First-principles data

Q: What does SCAN give for rhombohedral BaGe2 (R-3m)?
A: The density of states within about 0.2 eV of the Fermi level is 0.184 states/eV per atom and the mean Fermi velocity is 4.001 10⁵ m/s.